Computed values

Task: estimate the optB88-vdW result for ScV3Ru4 [P4/mmm, no. 123].
Answer: DOS within ~0.2 eV of E_F 1.168 states/eV per atom

Q: What does r2SCAN give for InB3N4 [Cm] (-1% biaxial strain in the (001) plane)?
A: The atomic volume is 8.6 Å³/atom.